Calculated properties

HSE06+D3(BJ)//r2SCAN+rVV10 gives a 4-atom Al cluster on hydroxylated monoclinic HfO2(-111), with 2.3 terminal OH and 2.3 bridging OH per nm² (unreacted with the surface) (remark: the same calculation in r2SCAN+rVV10 missed its lab check; the flat form isn't level) an energy of the heaped or upright form relative to the flat-lying form of -0.08 eV. ωB97M-V/SMD//B3LYP-D4 gives the second transition state in the aqueous cleavage of the Si-H bond of Si(OSiH3)2(SiH3)-H (a cluster model of silicon's native oxide) by water (helped by H3PO4) (3 further explicit waters, etchant at 1 mol/L, associative path; at this point: Si-H breaks and H transfer) a Wiberg bond index of the Si–H bond to the leaving group of 0.39, a central Si atomic charge (IAO) of 1.36 e and an IAO charge on the leaving H of -0.30 e. rev-vdW-DF2 predicts that the band of the rock of CH3 bonded to Si (4 modes per cell) at the reacting site after the step O-H* + SiMe2(NMe2)2 → O-SiMe2(NMe2)* + HNMe2 on hydroxylated α-Al2O3(0001), with 15.3 bridging OH per nm² (1.4 nm² cell) (remark: not checked against measurements; the product may have lower forms) has an infrared band strength per cell for out-of-plane polarisation of 12 km/mol. r2SCAN predicts that the complex formed by a beryllium dopant on an indium site and phosphorus on the indium site in indium(III) phosphide (charge -1, Cs symmetry, local vibrational mode: the highest of 13 found about its light atoms) (remark: further local modes may be missing; the cell may be too small) has a proportion of the vibrational mode's kinetic energy localised on the beryllium of the defect of 0.82, a kinetic energy fraction of the mode localized on the larger contributor of the 2 P neighbors at 2.24 Å from the defect Be of 0.09, a kinetic energy fraction of the mode localized on the smaller contributor of the 2 P neighbors at 2.24 Å from the defect Be of 0.06 and an angle between ⟨110⟩ and the displacement of the defect Be atom of 14 °. r2SCAN predicts that an O atom (bonded to 2 In and 2 Zn; 3.14 Å from the defect) at an O vacancy (charge +2; the missing O was bonded to 1 In and 3 Zn; nearest metals Zn at 2.3 Å, In at 2.3 Å, Zn at 2.6 Å, Zn at 2.7 Å and Zn at 2.7 Å) in a-In-Zn-O (cation ratio In:Zn = 1:3) (remark: not checked against measurements; a learned potential made the glass; without the cell's charged background, about 0.2 eV higher per unit of positive charge; with the core hole its sign may differ) has an initial-state O 1s core-level binding energy shift relative to the O average in the defect-free film of 0.02 eV and a ΔE_B(O 1s, initial state) with respect to the same site in the defect-free cell of 0.04 eV. binary-encounter-Bethe (BEB) theory on G0W0 levels//ωB97X-D3(BJ) predicts that gaseous PtOF2 (name: difluorooxoplatinum) (remark: not checked against measurements) has an electron-impact ionisation rate coefficient for Maxwellian electrons at kT = 2 eV of 7.4e-17 m³/s, an electron-impact ionisation rate coefficient for Maxwellian electrons at kT = 3 eV of 8.7e-16 m³/s, an electron-impact ionisation rate coefficient for Maxwellian electrons at kT = 5 eV of 7.5e-15 m³/s and an electron-impact ionisation rate coefficient for Maxwellian electrons at kT = 10 eV of 4.9e-14 m³/s. RPBE predicts that the complex formed by a nitrogen interstitial defect and a vacancy on the aluminum sublattice in zirconium trialuminide (space group I4/mmm) (4c-site Al vacancy, ZrAl3-type (D0_23) lattice) (remark: not checked against measurements) has an E_f − E_f,min for N sites, Al-rich limit bounded by zero native defect formation energy of 1.68 eV, an E_f − E_f,min for N sites, Zr-rich limit bounded by zero native defect formation energy of 0.14 eV and a ΔE_f relative to the most stable N site (midpoint chemical potentials) of 0.54 eV. r2SCAN gives a Ga atom (bonded to 4 O; 3.22 Å from the defect) at an O vacancy (charge 0; the missing O was bonded to 2 Ga and 1 Zn; nearest metals Ga at 1.6 Å, Zn at 1.7 Å, Ga at 2.8 Å, Zn at 3.0 Å and Ga at 3.2 Å) in amorphous Ga-Zn oxide (Ga:Zn = 1:1) (remark: not checked against measurements; a learned potential made the glass; with the core hole its sign may differ) an initial-state Ga 1s core-level binding energy shift relative to the Ga average in the defect-free film of -0.05 eV and a ΔE_B(Ga 1s, initial state) with respect to the same site in the defect-free cell of -0.04 eV. r2SCAN+rVV10 gives Re/InSe monolayer with one upper-face Se monovacancy (one Re atom, no substrate) (adsorption site on approach from below) (remark: this method missed its lab check) a Δz from the sheet mid-plane (positive upward) of -2.89 angstrom. r2SCAN gives Si on B's site next to a vacancy of N in h-BN (space group P63/mmc) (at the measured lattice, charge +2, atom: N with 2 B at 1.43 to 1.46 Å and 1 Si at 1.70 Å, 1.7 Å from the defect) (remark: the vacancy's electrons may be shared out unevenly) a QTAIM atomic charge of N in the ground state of -2.23 e and a shift in the QTAIM atomic charge of N from its value in the defect-free crystal of -0.01 e. LAK on r2SCAN geometries gives a Ga atom (bonded to 4 O; to 5 O without the defect; 3.50 Å from the defect) at an O vacancy holding two H (charge 0; as two H on metals; the missing O was bonded to 2 In and 2 Ga; nearest metals Ga at 1.6 Å, Ga at 1.9 Å, In at 2.9 Å, In at 3.4 Å and In at 3.5 Å) in amorphous 3:2:1 indium-gallium-zinc oxide (remark: such values missed their lab check; a learned potential made the glass; includes a lasting rearrangement of the glass) a ⁷¹Ga NMR quadrupolar coupling parameter C_Q of 24.5 MHz. rev-vdW-DF2 predicts that the band of the antisymmetric deformation of CH3 bonded to N (8 modes per cell) at the reacting site after the step O-Mo(NMe2)3* → O-MoH(NMe2)2* + MeN=CH2 (earlier: Mo(NMe2)4 binds at O-H and loses NMe2 as HNMe2) on OH-terminated α-cristobalite SiO2(101) with 4.9 single Si-OH groups per nm² (supercell cross-section 1.6 nm²) (remark: such values missed their lab check in r2SCAN+rVV10; the product may have lower forms) has an intensity-weighted mean harmonic frequency of 1422 cm⁻¹. harmonic transition-state theory on optB88-vdW//rev-vdW-DF2 gives the reaction Ni(acac)* → Ni(CH3C(O)CHC(CH2)O)* + H* on Si-terminated NiSi2(111) (acac: acetylacetonate) (remark: the same calculation in rev-vdW-DF2 missed its lab check on barriers; the barrier may be too low, as DFT didn't follow the whole path) a 200 °C forward rate constant, log10(k/s⁻¹) of 5.4, a 300 °C forward rate constant, log10(k/s⁻¹) of 6.8, a 400 °C forward rate constant, log10(k/s⁻¹) of 7.7 and a log10 of the backward rate constant in site⁻¹ s⁻¹ at 300 °C and unit coverages of 5.6. DD-PBE0 on HSE06 geometries gives a potassium dopant on an aluminum site in aluminum nitride (charge +1, spin 3/2, about C3v symmetry, nucleus: Al with 4 N at 1.86 to 1.89 Å, 1.89 Å from the atom with the most spin, mean of 6 alike) (remark: a state with opposed spins is lower; the ground state is unsure) an integrated spin magnetization in the atom's Voronoi volume of -0.003 electrons. r2SCAN molecular dynamics gives one impact of a neutral 50 eV Ar atom on mixed H/F-terminated Si(111) obtained by exchanging 7.8 H per nm² for F on the fully H-capped top Si atoms (perpendicular incidence, target point 0.1 Å from the highest Si, line 0.10 Å from F lying 1.6 Å above the top and 0.10 Å from Si lying at the top, substrate at 0 K) (remark: the slab is thin for this impact; one trajectory, not a mean) an E_kin of the remaining atoms at the final time step (529 fs) of 2.54 eV, a final potential energy gain after 529 fs of 10.51 eV and an energy dissipated by the damping representing the surrounding solid by the end of the 529 fs run of 36.06 eV. LAK with a full core hole on r2SCAN geometries predicts that an O atom (neighbours Zn at 1.93 Å (which has 4 O), In at 2.06 Å (5 O), In at 2.19 Å (6 O), In at 2.52 Å (5 O)) in a-In-Zn-O (cation ratio In:Zn = 1:1) (quenched structure 6 without defects, reorganized into a lower-energy form, spectrum broadened by 1 eV, energy scale aligned using the measured ZnO peak) (remark: such values missed their lab check; a learned potential made the glass) has an oxygen K-edge photoabsorption onset (defined by σ reaching 0.25 Mb) of 530.76 eV, an O K-edge XAS centroid (528–548 eV) of 538.28 eV, a 1st peak energy in O K-XANES (of 4 peaks) of 532.4 eV, an O K-edge XAS peak position (peak 2 of 4) of 534.0 eV, an energy position of peak 3 of 4 in the O K-edge absorption spectrum of 538.8 eV and a photon energy of the 4th of 4 absorption maxima at the oxygen K edge of 545.0 eV. r2SCAN gives interstitial N in monoclinic ZrO2 (space group P21/c) (net spin 0 μB at charge -1 and 1 μB at charge -2) (remark: a lower electronic state was found; one charge is never the lowest (negative U); the host also self-traps holes; such energies were too low in their lab check) a vertical PL energy, valence band hole captured by the defect at q = -2 of 0.64 eV. r2SCAN predicts that a Ga atom (bonded to 5 O; 3.47 Å from the defect) at an O vacancy holding one H (charge -1; as H on metal; the missing O was bonded to 1 In and 2 Ga; nearest metals Ga at 1.3 Å, Ga at 2.0 Å, In at 2.2 Å, Ga at 3.5 Å and Ga at 3.6 Å) in a-In-Ga-O (cation ratio In:Ga = 1:5) (remark: not checked against measurements; a learned potential made the glass; metals trap two of the electrons, and in HSE06 such forms are almost never as stable as charge +1; without the cell's charged background, about 0.2 eV higher per unit of positive charge; with the core hole its sign may differ) has an initial-state Ga 1s core-level binding energy shift relative to the Ga average in the defect-free film of -0.18 eV and a ΔE_B(Ga 1s, initial state) with respect to the same site in the defect-free cell of -0.14 eV. r2SCAN+rVV10 on rescaled rev-vdW-DF2 geometries predicts that migration of the N atom from a deeper site toward the Al-terminated (110) surface of Al3Ta (1.4 N atoms/nm², from the lowest-energy site at a depth of 2.15–5 Å to the lowest-energy site within 2.15 Å below the surface) (remark: not checked against measurements) has a zero-point-exclusive overall barrier height of 1.19 eV. RPBE on r2SCAN+rVV10 geometries gives an orthorhombic (Pca2_1) Hf0.5Zr0.5O2(001) ferroelectric capacitor with Pt(110) electrodes at zero bias (ferroelectric: ordered alloy, 8 cation layers, single domain, electrodes: FCC Pt strained to the ferroelectric, interfaces: abrupt, polarization reference: cubic fluorite) (remark: the same calculation in HSE06 missed its lab check; the electrode is strained by up to 5.7%; an electrode reconstructed) a Φ_p (P pointing toward the interface) of 1.13 eV. LAK on r2SCAN geometries gives a Zn atom (bonded to 4 O; 2.59 Å from the defect) at an O vacancy holding one H (charge +1; as H on metal; the missing O was bonded to 2 Ga and 2 Zn; nearest metals Ga at 1.7 Å, Ga at 2.2 Å, Zn at 2.5 Å, Zn at 2.5 Å and Zn at 2.9 Å) in amorphous Ga-Zn oxide (Ga:Zn = 2:1) (remark: such values missed their lab check; a learned potential made the glass) an electric quadrupole interaction constant C_Q(⁶⁷Zn) of 25.8 MHz. one-shot HSE06 on r2SCAN+rVV10 orbitals and geometries predicts that an unsupported (0001)-oriented slab of 6 cation layers from the P-3m1 hexagonal polymorph of La2O3 (hkl in the 3.9 × 3.9 × 6.1 Å setting, 2×2 supercell, unpassivated, 2 Sr-substituted La sites and 1 O vacancy per 53 Å² cell, dopants in the centre of the film) (remark: not checked against measurements) has a solution energy (taking up rock-salt SrO and giving off hexagonal La2O3) of 0.620 eV per Sr. HSE06 on r2SCAN geometries gives an extra Ni atom in hydrogenated amorphous silicon carbonitride (SiCN:H) with 21% H (charge 0, mean over cells' lowest sites) (remark: not checked against measurements; the glass is a bond-switching model; the guest binds to a flaw of the glass in some cells; the glass settled further in some cells) an incorporation energy relative to an isolated Ni atom of -3.07 eV. HSE06 on r2SCAN+rVV10 geometries gives Hf0.5Zr0.5O2 (polar orthorhombic Pca2₁) doped with Ba on 3.12% of the cation sublattice and charge-balanced by vacancies on 1.56% of O sites ((001)-oriented film at +1% biaxial strain, single Zr16Hf15BaO63 special quasirandom structure, lowest unconstrained polarization-switching path found for 32 formula units) (remark: not checked against measurements; the path passes a structure below both polar states) an activation barrier for ferroelectric switching of 30.9 meV per formula unit. rev-vdW-DF2 predicts that the bond scission HCOOH(a) → COOH(a) + H(a) on Mo(321) with an ethylbenzene adlayer of 1.2 molecules/nm² (1.67 nm² cell, PhEt: ethylbenzene) (remark: this method missed its lab check on clean surfaces' barriers; the clean surface's cell may differ in width) has a coverage-induced shift of the transition-state energy from its clean-surface value, both relative to the gas phase of -0.01 eV. PBEsol + defect scattering theory gives the complex formed by a nitrogen interstitial defect and a vacancy on the aluminum sublattice in Al5Mo (space group R-3c) (vacancy on the 12c Al site, in a hole beside the vacant site) (remark: not checked against measurements; probably only metastable against splitting into two defects) an average residual resistivity per at.% over crystal directions, dilute limit of 29.6 μΩ cm per at.%. HSE06-D3(BJ)//r2SCAN+rVV10 predicts that the ligand transfer F* + SOCl2 → Cl* + SOFCl, which hands Cl to the added Zr atom (originally bonded to 6 F) on β-ZrF4(100) decorated with a single ZrF4 unit (1.54 nm^2 surface supercell) (remark: r2SCAN+rVV10 missed its lab check on barriers; a higher saddle may lie on the way; the barrier may be largely the molecule's release from another site) has an energy barrier from the adsorbed state of 1.39 eV, a transition-state energy vs. reactants at infinite separation of 0.42 eV, a barrier for the reverse step, starting from the adsorbed products of 0.58 eV and an overall energy barrier, desorption included (largest energy rise from any state to any later state) of 1.39 eV. PBEsol gives the Co monomer on a monolayer of Rh strained pseudomorphically to Ir(111) (remark: not checked against measurements; the added element's arrangement is assumed) an adatom migration barrier for hopping in the most favourable direction of 0.232 eV. PBE0-D3(BJ)/SMD//B3LYP-D4 gives B–N bond cleavage in B(NH2)2–NHB(NH2)2 (cluster model of BN) by aqueous OH⁻ (3 extra explicit H2O, [etchant] = 1 M, associative pathway) (remark: this method missed its lab check; the change with temperature is unreliable) a log10 of the Eyring rate constant per bond (s⁻¹) at 80 °C and 1 M etchant of -3.5. r2SCAN predicts that an O atom (bonded to 2 In and 2 Ga; 3.91 Å from the defect) at interstitial H (charge +1; as a hydroxyl; nearest metals Ga at 2.3 Å, Ga at 2.4 Å, Ga at 2.7 Å, Ga at 3.0 Å and Ga at 3.0 Å) in amorphous 1:4:1 indium-gallium-zinc oxide (remark: not checked against measurements; a learned potential made the glass; without the cell's charged background, about 0.2 eV higher per unit of positive charge; with the core hole its sign may differ) has an initial-state O 1s core-level binding energy shift relative to the O average in the defect-free film of 0.45 eV and a ΔE_B(O 1s, initial state) with respect to the same site in the defect-free cell of 0.06 eV. r2SCAN with semicore states predicts that an O atom (bonded to 4 Zn at 1.93 to 2.03 Å) in a-In-Zn-O (cation ratio In:Zn = 1:5) (pristine, quenched model 6) (remark: such values missed their lab check; a learned potential made the glass) has a ¹⁷O quadrupole coupling constant (C_Q) of 3.15 MHz. r2SCAN ΔSCF predicts that a rhodium interstitial defect in 4H-silicon carbide (4H polytype, charge -1, atom: C with 4 Si at 1.75 to 2.03 Å and 1 Rh at 2.07 Å, 2.1 Å from the defect) (remark: such values missed their lab check) has a C 1s core-level shift relative to the same site in the perfect crystal of -0.53 eV, a C 1s XPS chemical shift vs. the mean of all carbon sites in the defect-free crystal of -0.50 eV, a C 1s initial-state CLS vs. the equivalent site in defect-free bulk of -0.20 eV and a final-state contribution to the C 1s core-level shift relative to the same site in the perfect crystal of -0.33 eV.